stannite-type copper magnesium tin sulfide, antisite magnesium on the copper sublattice, in the growth environment that most promotes this defect by r2SCAN with HSE06 band edges (remark: further charges may be stable) => formation energy with Fermi level in mid gap 0.46 eV
Ba2SiSe4 (P21/m), N on Se's site, site 4f at 0.01 0.51 0.28, in the growth that favours it most by r2SCAN+rVV10 with HSE06 band edges (remark: further charges may be stable) => formation energy with Fermi level in mid gap 2.46 eV
CaGaO(BO3) (Ccc2), Tm on Ca's site, in the growth that favours it most by r2SCAN with HSE06 band edges => formation energy with Fermi level in mid gap -0.24 eV
W₂MoSe₂S₄ (P-6m2), niobium on the tungsten site, in the growth environment that most promotes this defect by r2SCAN+rVV10 with HSE06 band edges => formation energy with Fermi level in mid gap -0.39 eV